lead bismuth tantalum oxide (Pb2BiTaO6) (P4/mmm), on the lattice of Ba2BiTaO6 by GGA-PBEsol (remark: doubtful) -> D(E) averaged from about 0.2 eV below to about 0.2 eV above EF 0.167 states/eV per atom
zirconium vanadium ruthenium silicide (Zr2VRu3Si3) (Amm2) by GGA-PBEsol -> D(E) averaged from about 0.2 eV below to about 0.2 eV above EF 0.652 states/eV per atom, spin polarisation near the Fermi level 9.33 %, largest local spin magnetic moment μ_spin 0.678 Bohr magnetons
Zr2CN (P4/mmm), at 8 GPa by r²SCAN -> D(E) averaged from about 0.2 eV below to about 0.2 eV above EF 0.227 states/eV per atom, ⟨vF⟩ 8.751 10⁵ m/s
hexagonal close-packed osmium by LDA+SOC (remark: doubtful) -> D(E) averaged from about 0.2 eV below to about 0.2 eV above EF 0.605 states/eV per atom